Computed values

formula; space group; system; functional; remark; substitution energy [eV]
silicon(IV) sulfide; -; substitutional Cl impurity at the S site in a sheet, 1-in-24 replacement; GGA-PBEsol; doubtful; 1.16
kotulskite (palladium monotelluride); -; substitutional Ag impurity at the Pd site, 1-in-16 replacement; WC; doubtful: it includes the strain energy of another functional's geometry; 0.81
ordered Hf0.75Ti0.25N; Pm-3m, No. 221; substitutional Nb impurity at the Ti site, 1-in-4 replacement; PET-OMat-S (machine-learned potential); -; 1.38
ScInGa2O6; P-3m1; Zn substituting for Ga, 1 in 6; PET-OMat-S (machine-learned potential); -; 2.36
Y2Ni2SiTe; R3m; La substituting for Y (site 1 of 2), 1 in 8; revTPSS; doubtful: it includes the strain energy of another functional's geometry; 0.40
diantimony trisulfide; C2/m, No. 12; substitutional As impurity at the S site (3-fold site), 1-in-18 replacement; r2SCAN+D3(BJ); -; 1.46
NiCuAl2; P2/m; Si substituting for Al (next to 6 Al, 2 Cu and 4 Ni), 1 in 16; GGA-PBE; doubtful: it includes the strain energy of another functional's geometry; 0.24
IrPtSi2; P21/m, No. 11; substitutional Ag impurity at the Ir site, 1-in-8 replacement; SevenNet-0 (machine-learned potential); -; 1.72
Al3P2As; Imm2, No. 44; substitutional Cd impurity at the Al site (next to 2 As and 2 P), 1-in-15 replacement; BLYP; doubtful: it includes the strain energy of another functional's geometry; 2.29
Sc3YAl2N6; C2, No. 5; substitutional Cd impurity at the Al site (6-fold site), 1-in-6 replacement; r²SCAN; -; 4.28
cubic antiperovskite Sr3SnO; -; substitutional Bi impurity at the Sn site, 1-in-7 replacement; AM05; doubtful: it includes the strain energy of another functional's geometry; -0.14
PdNi; P-6m2, No. 187; substitutional Au impurity at the Ni site, 1-in-18 replacement; r²SCAN; doubtful: it includes the strain energy of another functional's geometry; -0.50